the reaction H2* → 2 H* on Ru(0001) precovered with 1.9 acac per nm², 1.59 nm² cell, acac: acetylacetonate; rev-vdW-DF2 (remark: not checked against measurements; an adsorbed state may be short-lived); surface reaction energy ΔE, each adsorbate in its own cell -0.71 eV
pristine Mo(110), reaction [C4H7O]* + HfCl4 → Cl* + [C4H7O]HfCl3* at a full inhibitor layer of butanal (bound by butanal → C4H7O* + ½ H2; 5.9 per nm²), less one molecule per cell,, 1.54 nm² cell; optB88-vdW//r²SCAN+rVV10 (remark: not checked against measurements; includes a rearrangement of the surface); energy change of reaction from isolated reactants to adsorbed products -0.50 eV
SiOCH, modeled as methylated amorphous SiO2 with 2.8 Si-CH3 and 1.4 OH per nm², reaction [C4H11O3Si]* + Ru(tmm)(CO)3 → [C4H11O3Si]Ru(tmm)(CO)2* + CO (Ru(tmm)(CO)3 = tricarbonyl(trimethylenemethane)ruthenium) at a full inhibitor layer of butyltrihydroxysilane (bound by Si(nBu)(OH)3 → SiC4H11O3* + H*; 2.8 per nm²), less one molecule per cell,, 1.45 nm² cell; ωB97M-V//r²SCAN+rVV10 (remark: not checked against measurements; one patch of a glass that a learned potential made; the slab may have a lower form); energy change of reaction from isolated reactants to adsorbed products 0.49 eV; reaction energy between isolated reactants and isolated products 0.63 eV